Calculated properties

| Compound | Case | Theory | Remark | q(E_F = E_VBM), a-ZrO2 [e] | Stable charge state at the CBM of amorphous ZrO2 [e] |
|---|---|---|---|---|---|
| near-interfacial V_O in an amorphous ZrO2/Al2O3 bilayer, both layers amorphous | site with 1 Al and 2 Zr neighbors in amorphous Al2O3, 0.3 Å away from interface 2 | HISS | one site in one model; shallow levels aren't counted; the defect moves or rebonds away from this site; a lower structure may be missing | 2 | 0.00 |
| interstitial H near the interface of amorphous ZrO2 on amorphous SiO2 | 1.3 Å into the amorphous SiO2 from interface 1, bonded to 1 O at charge +1, bonded to 1 Si at charge -1 | r2SCAN meta-GGA | one site in one model; shallow levels aren't counted; its depth differs with its charge | 1 | -1 |